With PBEsol, we obtain for NaGaCl3Br in P1 an average electron effective mass of 0.57 m_0.

Calculations on TbPtAs in F4̄3m, No. 216 with BEEF-vdW yield a mean atomic volume of 22.9 Å3/atom.